First-principles data

aminated monoclinic HfO2(001), with 3.8 bridging NH2 and 3.8 bridging OH per nm², surface Hf atom (bonded to 5 O and N, and to O of the adsorbate; 1.2 Å below the adsorbate-free surface's top heavy atom) beside intact adsorbed CO2, coverage 0.95 per nm²; PBEsol ΔSCF on r2SCAN+rVV10 geometries (remark: its lab check passed, but had no case like this; the surface is metastable, as it has a lower form; at best metastable, as a reacted form is lower; less sure for a transition metal in a compound); Hf 4f7/2 core-level shift with respect to the substrate line: 0.04 eV